InGaZnO4 in a low-density amorphous state at 5.53 g/cm³, Ga atom (neighbours O at 1.83, 1.87 and 1.88 Å; H at 1.62 Å; nearest metal Ga at 2.97 Å; 1.62 Å from the defect) at an O vacancy holding one H (charge -1; as H on metal; the missing O was bonded to 1 In, 1 Ga and 2 Zn; nearest metals Ga at 1.9 Å, Zn at 2.0 Å, In at 2.2 Å, Zn at 2.7 Å and Ga at 3.5 Å)
functional: r2SCAN
remark: not checked against measurements; a learned potential made the glass; it may ionize in a larger cell; metals trap two of the electrons, and in HSE06 such forms are almost never as stable as charge +1; without the cell's charged background, about 0.2 eV higher per unit of positive charge; with the core hole its sign may differ
initial-state Ga 1s core-level binding energy shift relative to the Ga average in the defect-free film: 0.47 eV
Ga 1s binding energy shift in the initial-state approximation, relative to the same atom without the defect: 0.45 eV